Computed values

crystal  space group  system  functional  DOS near EF (about ±0.2 eV) [states/eV per atom]  average Fermi velocity [10⁵ m/s]  spin polarization around the Fermi energy [%]  highest spin moment of any atom [Bohr magnetons]  ΔE vs. the undeformed cell [meV/atom]  direction-averaged in-plane stress σip (positive for tension) [GPa]
Ir2Co  P-3m1  +2% isotropic strain within the (0001) plane  PBE  1.183  4.228  -19.68  1.556  21.30  12.21